First-principles data

tetragonal RbFeF5 (space group P4/m)
functional: r2SCAN+U
mean atomic volume: 16.4 Å^3/atom

Rb2Ni3Te4 (space group Fmmm)
functional: PBE
mean atomic volume: 30.8 Å^3/atom

monoclinic K2HgIBr3 (space group P21)
functional: r2SCAN+rVV10
mean atomic volume: 36.5 Å^3/atom

tetragonal Mg2Pt (space group I4/mcm)
functional: r²SCAN
mean atomic volume: 18.7 Å^3/atom